r2SCAN+rVV10 predicts that Bi3BaPo6 in R-3m has a share of sunlight that a flat surface absorbs of 42 %, a plasmonic quality −ε1/ε2 at 532 nm of 0.09, a reflectance at 532 nm of 65 %, a transmittance of daylight through a film 10 nm thick of 10 % and a contrast of the reflectance between polarisations at 532 nm of 2 points.
r2SCAN+rVV10 predicts that Y6B7F6 in C2/m has a share of sunlight that a flat surface absorbs of 64 %, a plasmonic quality −ε1/ε2 at 633 nm of 0.00, a reflectance at 633 nm of 37 %, a transmittance of daylight through a film 10 nm thick of 50 %, a contrast of the reflectance between polarisations at 633 nm of 27 points and a ratio of the second-greatest to the greatest of the three principal plasma energies of 0.69.
DFT-r2SCAN gives CuPtNb6 in Pm-3 a share of sunlight that a flat surface absorbs of 31 %, a plasmonic quality −ε1/ε2 at 633 nm of 0.25, a reflectance at 633 nm of 65 % and a transmittance of daylight through a film 10 nm thick of 14 %.
DFT-r2SCAN gives PtBaP in P2_13 a share of sunlight that a flat surface absorbs of 58 %, a plasmonic quality −ε1/ε2 at 633 nm of 0.00, a reflectance at 633 nm of 37 %, a transmittance of daylight through a film 10 nm thick of 33 % and a contrast of the reflectance between polarisations at 633 nm of 0 points.
DFT-r2SCAN gives Al16Ir7Li6 in Fm-3m a share of sunlight that a flat surface absorbs of 41 %, a plasmonic quality −ε1/ε2 at 633 nm of 0.67, a reflectance at 633 nm of 58 %, a transmittance of daylight through a film 10 nm thick of 51 %, a contrast of the reflectance between polarisations at 633 nm of 0 points and a ratio of the second-greatest to the greatest of the three principal plasma energies of 1.
r2SCAN+rVV10 predicts that Lu2Pt in Pnma has a share of sunlight that a flat surface absorbs of 48 %, a plasmonic quality −ε1/ε2 at 633 nm of 0.00, a reflectance at 633 nm of 48 % and a contrast of the reflectance between polarisations at 633 nm of 4 points.
DFT-r2SCAN gives C15b Cu5Zr a share of sunlight that a flat surface absorbs of 38 %, a plasmonic quality −ε1/ε2 at 633 nm of 0.16, a reflectance at 633 nm of 61 %, a transmittance of daylight through a film 10 nm thick of 22 %, a contrast of the reflectance between polarisations at 633 nm of 0 points and a mean ε2 of the transitions between bands from 800 to 2500 nm of 47.1.
r2SCAN+rVV10 gives Ta3SiC2S4 in P-3m1 a share of sunlight that a flat surface absorbs of 54 %, a plasmonic quality −ε1/ε2 at 633 nm of 0.00 and a reflectance at 633 nm of 50 %.
r2SCAN+rVV10 gives CdIn2Sn2 in P-3m1 a share of sunlight that a flat surface absorbs of 11 %, a plasmonic quality −ε1/ε2 at 633 nm of 2.35, a reflectance at 633 nm of 89 %, a transmittance of daylight through a film 10 nm thick of 12 %, a contrast of the reflectance between polarisations at 633 nm of 2 points and a mean ε2 of the transitions between bands from 800 to 2500 nm of 99.2.
DFT-r2SCAN predicts that Pd5Ti in Cmmm has a share of sunlight that a flat surface absorbs of 35 %, a plasmonic quality −ε1/ε2 at 633 nm of 0.12, a reflectance at 633 nm of 67 %, a transmittance of daylight through a film 10 nm thick of 11 %, a contrast of the reflectance between polarisations at 633 nm of 2 points and a ratio of the second-greatest to the greatest of the three principal plasma energies of 0.96.
r2SCAN+rVV10 gives Hg2BaNa5 in P4/mmm a share of sunlight that a flat surface absorbs of 19 %, a plasmonic quality −ε1/ε2 at 555 nm of 2.81, a reflectance at 555 nm of 81 %, a transmittance of daylight through a film 10 nm thick of 61 %, a contrast of the reflectance between polarisations at 555 nm of 6 points and a ratio of the second-greatest to the greatest of the three principal plasma energies of 1.
DFT-r2SCAN gives ullmannite-type PdSbSe a share of sunlight that a flat surface absorbs of 47 %, a plasmonic quality −ε1/ε2 at 633 nm of 0.00, a reflectance at 633 nm of 47 %, a transmittance of daylight through a film 10 nm thick of 29 %, a contrast of the reflectance between polarisations at 633 nm of 0 points and a mean ε2 of the transitions between bands from 800 to 2500 nm of 33.1.
DFT-r2SCAN predicts that AlAg2Zr2 in I4/mmm has a share of sunlight that a flat surface absorbs of 39 %, a plasmonic quality −ε1/ε2 at 300 nm of 0.47, a reflectance at 300 nm of 54 %, a transmittance of daylight through a film 10 nm thick of 19 %, a contrast of the reflectance between polarisations at 300 nm of 2 points and a ratio of the second-greatest to the greatest of the three principal plasma energies of 1.
DFT-r2SCAN predicts that D8m Mo5Si3 has a share of sunlight that a flat surface absorbs of 38 %, a plasmonic quality −ε1/ε2 at 633 nm of 0.00, a reflectance at 633 nm of 55 %, a contrast of the reflectance between polarisations at 633 nm of 5 points and a ratio of the second-greatest to the greatest of the three principal plasma energies of 1.
r2SCAN+rVV10 gives InPd2Te in Fm-3m a share of sunlight that a flat surface absorbs of 44 %, a plasmonic quality −ε1/ε2 at 532 nm of 0.00, a reflectance at 532 nm of 50 % and a transmittance of daylight through a film 10 nm thick of 26 %.
r2SCAN+rVV10 gives Al2Pt2K in I4/mmm a share of sunlight that a flat surface absorbs of 35 %, a ratio of the second-greatest to the greatest of the three principal plasma energies of 1 and a mean absorption of a small sphere in water from 400 to 700 nm of 26.6 μm² per μm³.
DFT-r2SCAN gives NiMgGe in Pnma a share of sunlight that a flat surface absorbs of 39 %, a plasmonic quality −ε1/ε2 at 633 nm of 0.41, a reflectance at 633 nm of 59 %, a transmittance of daylight through a film 10 nm thick of 35 %, a contrast of the reflectance between polarisations at 633 nm of 11 points and a mean ε2 of the transitions between bands from 800 to 2500 nm of 38.2.
DFT-r2SCAN gives GaCaSi in P6_3/mmc a share of sunlight that a flat surface absorbs of 54 %, a plasmonic quality −ε1/ε2 at 555 nm of 0.00, a reflectance at 555 nm of 35 %, a transmittance of daylight through a film 10 nm thick of 42 %, a contrast of the reflectance between polarisations at 555 nm of 19 points and a ratio of the second-greatest to the greatest of the three principal plasma energies of 1.
DFT-r2SCAN predicts that Os3Sr2B5 in C2 has a share of sunlight that a flat surface absorbs of 59 %, a plasmonic quality −ε1/ε2 at 532 nm of 0.00, a reflectance at 532 nm of 39 %, a transmittance of daylight through a film 10 nm thick of 36 % and a contrast of the reflectance between polarisations at 532 nm of 6 points.
r2SCAN+rVV10 predicts that BiTl6Ba in Fm-3m has a share of sunlight that a flat surface absorbs of 25 %, a plasmonic quality −ε1/ε2 at 532 nm of 0.90, a reflectance at 532 nm of 71 %, a transmittance of daylight through a film 10 nm thick of 20 % and a contrast of the reflectance between polarisations at 532 nm of 0 points.
r2SCAN+rVV10 predicts that BaZnSb2 in P4/nmm has a share of sunlight that a flat surface absorbs of 54 %, a plasmonic quality −ε1/ε2 at 1550 nm of 1.49, a reflectance at 1550 nm of 67 %, a transmittance of daylight through a film 10 nm thick of 51 %, a contrast of the reflectance between polarisations at 1550 nm of 60 points and a ratio of the second-greatest to the greatest of the three principal plasma energies of 1.
DFT-r2SCAN gives Hg3Li2 in P4/mbm a share of sunlight that a flat surface absorbs of 23 %, a plasmonic quality −ε1/ε2 at 300 nm of 1.89, a reflectance at 300 nm of 72 %, a transmittance of daylight through a film 10 nm thick of 30 % and a contrast of the reflectance between polarisations at 300 nm of 9 points.
DFT-r2SCAN predicts that SrSbSeF in C2/m (wavelength: 633, thickness: 10) has a share of sunlight that a flat surface absorbs of 50 %, a transmittance of daylight through a film 10 nm thick of 76 %, a width of the hyperbolic range of photon energy of 1.01 eV and a contrast of the reflectance between polarisations at 633 nm of 48 points.
DFT-r2SCAN predicts that Zr2SeS2 in C2/m has a share of sunlight that a flat surface absorbs of 53 % and a transmittance of daylight through a film 200 nm thick of 0.0 %.